Computed values

Calculations on Sc3GaAl2P6 (space group C222, no. 21) with r2SCAN yield a formation energy of -0.84 eV/atom.